First-principles data

At the r2SCAN meta-GGA level, Sn on W's site in WSi2 (I4/mmm) (remark: not checked against measurements; may not be converged with the cell's size) shows a defect formation energy of dissolved Sn, chemical potentials fixed by bulk Sn and bulk W of 6.39 eV.

According to RPBE on r2SCAN geometries, an extra Cu atom in amorphous W64B20N16 (relaxed from the largest voids, mean over sites) (remark: not checked against measurements; a learned potential made the glass) has a formation energy in the Cu-rich limit (bulk Cu reference) of 1.00 eV.

According to r2SCAN+rVV10 on rescaled r2SCAN geometries, the Cl–vacancy complex in Ir (Fm-3m, no. 225) (Cl coordinated by 9 Ir, vacancy formation energy included, Cl from HCl releasing H<sub>2</sub>) (remark: not checked against measurements) has a heat of solution without zero-point correction of 5.25 eV and a solution energy including r2SCAN zero-point energy of 5.24 eV.

At the PBE0-D3(BJ) on r2SCAN+rVV10 geometries level, one He atom in TiO<sub>2</sub> (amorphous) (min.-energy site, 1 cell, d(center–nearest atom) = 2.32 Å in pristine glass, min. contact d(He···O) = 2.40 Å) (remark: not checked against measurements; a learned potential made the glass) shows a solution energy (relative to the free gas, negative if bound) of 0.14 eV.

At the PBEsol on rescaled r2SCAN geometries level, the hydrogen interstitial (H<sub>i</sub>) in Zr (P6<sub>3</sub>/mmc, no. 194) (H at its most stable position, relative to H<sub>2</sub> gas) shows a heat of solution without zero-point correction of -0.57 eV and a solution energy including r2SCAN zero-point energy of -0.55 eV.

According to PBEsol on r2SCAN geometries, silicon-site magnesium (Mg<sub>Si</sub>) in CoSi<sub>2</sub> (Fm-3m, no. 225) (remark: not checked against measurements) has a defect formation energy of dissolved Mg, chemical potentials fixed by bulk Mg and bulk Si of 1.69 eV.

At the PBEsol on r2SCAN geometries level, an additional sodium atom in the amorphous TaC matrix (relaxed from the largest voids, site-averaged) (remark: not checked against measurements; a learned potential made the glass; the glass settled further at some sites) shows a formation energy in the Na-rich limit (bulk Na reference) of 0.52 eV.

At the DD-PBE0 on r2SCAN geometries level, an additional molybdenum atom in the amorphous Ta<sub>2</sub>O<sub>5</sub> matrix (net charge +5, Fermi energy at midgap, cell average over ground-state sites) (remark: not checked against measurements; a learned potential made the glass) shows a solution energy referenced to the isolated Mo atom of -8.06 eV.